DFT results

When FeDy6Sb2 (P-62m, No. 189) is calculated with r2SCAN+rVV10, the ρλ product along the least favorable axis is 35.7 ×10⁻¹⁶ Ω m² and the spin polarization P of the electric current is -9 %.

When SnZr4SiC2 (P-6m2, No. 187) is calculated with DFT (r2SCAN), the nearest-neighbour bond length d(Zr–C) is 2.30 Å, the nearest-neighbour bond length d(Zr–Si) is 2.84 Å and the nearest-neighbour bond length d(Zr–Sn) is 3.10 Å.